Simulation summary

Crystal; System; Theory; Remark; Intensity-weighted harmonic frequency ΣI_iω_i/ΣI_i [cm-1]
Si(100)-(2×1) surface made up of H–Si–Si–OH dimers with all OH groups on one side of the row; band of the umbrella of CH3 bonded to N (3 modes per cell) at the reacting site after the step O-H* + Hf(NEtMe)4 → O-Hf(NEtMe)3* + HNEtMe, 1.2 nm² cell; PBEsol; the product may have lower forms; 1376
silylated amorphous SiO2 at coverages of 2.1 nm⁻² for OSi(CH3)3 and 2.1 nm⁻² for OH; band of the umbrella of CH3 bonded to Si (9 modes per cell), 1.5 nm² cell; rev-vdW-DF2; "such values missed their lab check in r2SCAN+rVV10; one small patch, and a learned potential made the glass"; 1240